Simulation summary

## GaSc2Te in Cmcm
r²SCAN results
plasma frequency ωp: 2.57 eV
Fermi velocity vF (rms): 2.91 ×10⁵ m/s
ρ·λ: 23.3 ×10⁻¹⁶ Ω m²
lowest plasma frequency ωp: 1.72 eV
Drude plasma energy (maximum over directions): 3.41 eV
best-axis ρλ: 13.6 ×10⁻¹⁶ Ω m²

## KCr2F12 in P-1
r2SCAN+U+rVV10 results
plasma frequency ωp: 0.49 eV
Fermi velocity vF (rms): 0.44 ×10⁵ m/s
ρ·λ: 95.8 ×10⁻¹⁶ Ω m²
lowest plasma frequency ωp: 0.14 eV
Drude plasma energy (maximum over directions): 0.76 eV
best-axis ρλ: 41.4 ×10⁻¹⁶ Ω m²

## AuBa4S3 in Pmmm
r2SCAN+rVV10 results
plasma frequency ωp: 2.05 eV
Fermi velocity vF (rms): 3.30 ×10⁵ m/s
ρ·λ: 41.4 ×10⁻¹⁶ Ω m²
lowest plasma frequency ωp: 1.67 eV
Drude plasma energy (maximum over directions): 2.25 eV
best-axis ρλ: 33.8 ×10⁻¹⁶ Ω m²

## Cu2PtPd6 in P4_2/mnm
r²SCAN results
plasma frequency ωp: 4.34 eV
Fermi velocity vF (rms): 3.28 ×10⁵ m/s
ρ·λ: 11.3 ×10⁻¹⁶ Ω m²
lowest plasma frequency ωp: 4.17 eV
Drude plasma energy (maximum over directions): 4.43 eV
best-axis ρλ: 10.9 ×10⁻¹⁶ Ω m²